Si (Fd-3m) with Zn on 1.56% of the Si sites (7.7×10²⁰ cm⁻³), periodic array of neutral dopants, at the undoped r2SCAN lattice, no spin-orbit coupling; LAK on r²SCAN geometries (remark: not checked against measurements; its carriers are neither clearly free nor bound; the valence band edge is ill-defined); computed ⟨E⟩ − Ev of the minority-spin impurity band in the bandgap: 0.14 eV; computed lower edge of the minority-spin impurity band in the gap relative to the VBM: -0.05 eV; computed in-gap IB maximum, E_max − Ev (minority spin): 0.39 eV; minority-spin in-gap impurity band filling: 30 %; in-gap IB weight on Zn (minority spin, ↓): 16 %; contribution of the atoms neighboring Zn to the minority-spin in-gap impurity band: 28 %
MoTe2 (2H polytype, P63/mmc) containing 4.1×10²⁰ N atoms per cm³ on 1.56% of its Te lattice sites, neutral dopants periodically arranged in the layered bulk, cell fixed to the undoped r2SCAN+rVV10 one, spin-orbit interaction omitted; r²SCAN on r²SCAN+rVV10 geometries (remark: not checked against measurements; its carriers are neither clearly free nor bound; the valence band edge is ill-defined); computed ⟨E⟩ − Ev of the minority-spin impurity band in the bandgap: 0.29 eV; computed lower edge of the minority-spin impurity band in the gap relative to the VBM: 0.26 eV; computed in-gap IB maximum, E_max − Ev (minority spin): 0.30 eV; minority-spin in-gap impurity band filling: 6 %; in-gap IB weight on N (minority spin, ↓): 8 %; contribution of the atoms neighboring N to the minority-spin in-gap impurity band: 12 %